First-principles data

OFR2 predicts that Pt replacing Ni (Pt_Ni) in intermetallic NiAgAl2 (P4/mmm, #123) (1 in every 8 substituted) has a density of states within about 0.4 eV of the Fermi level of 0.276 states/eV per atom. SCAN+rVV10 predicts that Au replacing Zn (Au_Zn) (site 2 of 2) in scandium zinc bismuth oxide ScZn2BiO6 (R3, #146) (1 in every 8 substituted) (remark: doubtful: it includes the strain energy of another functional's geometry) has a substitution energy of 5.04 eV. r2SCAN+rVV10 predicts that Cs4Co2SeS3F2 (Cm, #8) (remark: doubtful) has a hole mass (harmonic mean over directions) of 2.016 m_e. r²SCAN predicts that Ag2CdGeS4 (100) (I-42m, #121) (5.6 Å thick film) has a mean distance to the nearest neighbour of 2.290 Å, a distance between the film's outermost nuclei of 5.423 Å and a shortest distance between two atoms of 2.137 Å.